Simulation summary

When the (110) surface of La3Ag2Zn in P4/mmm (10.6 Å film) is calculated with r²SCAN+SOC (remark: doubtful: it includes the strain energy of another functional's geometry), the surface energy γ is 0.84 J/m².
When Li_Ag in CaMgAgGa in F-43m (1/8 substitution) is calculated with PET-OMat-S (machine-learned potential), the ΔE_sub is 0.14 eV.
When Re_Ge in CuAl2-type FeGe2 (1/16 substitution) is calculated with PBEsol, the ΔE_sub is 1.69 eV.
We ran PBEsol on ordered BaSe1.5S0.5 in P1 and found that its incompressibility is 37 GPa.
When SrHSBr in P63mc is calculated with r2SCAN, the calculated electronic band gap is 4.58 eV.
When Ge_i^{0} in Si3CGe2 in Cm (simulation box of 36 atoms) is calculated with HSE06, the DOS within ~0.4 eV of E_F is 0.034 states/eV per atom.
When the (100) surface of BaAu2InBi in I-4m2 (4.7 Å film) is calculated with r2SCAN (remark: doubtful), the DOS within ~0.2 eV of E_F is 0.646 states/eV per atom.
When a neutral Zn vacancy in Ca3Ag7Zn2 in C2/m (36-atom cell, from the pure elements) is calculated with r²SCAN+D3(BJ)-ATM (remark: doubtful: it includes the strain energy of another functional's geometry), the ΔE_f is 0.73 eV.